[PBEsol] Ti4RuPd (P4/mmm), -2% biaxial strain in the (001) plane (remark: without LO-TO splitting): highest zone-center phonon frequency = 330 cm⁻¹
[BEEF-vdW] rhombohedral Mg3Hg2SSe4 (R3m) (remark: doubtful: the gap is so narrow that the bands may be inverted): hole mass (harmonic mean over directions) = 0.137 m_e
[vdW-DF3-opt2] monoclinic lead cadmium telluride PbCd3Te4 (Cm): volume = 35 Å³ per atom
[PBEsol] Bi2CrInO6 (R3): bulk modulus = 122 GPa
[r2SCAN] orthorhombic Zn3Se2Te (Imm2), -3% (001) biaxial strain: static dielectric constant = 10
[PBEsol] tetragonal lithium copper gallium selenide LiCuGa2Se4 (I-4), under uniaxial strain of +1.5% in the [110] direction, other dimensions fixed (remark: doubtful): mean electronic relative permittivity = 8.501, long-wavelength refractive index (mean over directions) = 2.916
[DD-RSH-CAM] monoclinic Cu2B2S3Se (C2), -2% (001) biaxial strain: computed band gap = 2.8 eV
[r2SCAN] SrAl2S4 (I422), -0.8% biaxial strain in the (110) plane: strain normal to the (110) plane = 0.555 %
[EAM (force field)] trigonal Pt-Cu-Al compound Pt3CuAl2 (P3m1), lattice fixed to that of Ag3CuAl2 (remark: without LO-TO splitting): highest zone-center phonon frequency = 228 cm⁻¹
[PET-OMat-S (machine-learned potential)] orthorhombic Sr-Hf-Ti-Pt compound Sr3Hf2TiPt6 (Cmmm): bulk modulus = 90 GPa
[rVV10] trigonal HfSSe (P3m1), under 4 GPa: computed smallest direct gap = 0.922 eV
[PBEsol] tetragonal Ga-Al-Bi compound Ga3Al2Bi5 (I-4m2): formation energy = 0.1 eV per atom